First-principles data

## Mg3K2Cs2F10 in I4/mmm, tetragonal
r2SCAN+rVV10 results
density: 4.05 g/cm³
energy above competing phases: 51 meV/atom
cohesive energy: 4.52 eV/atom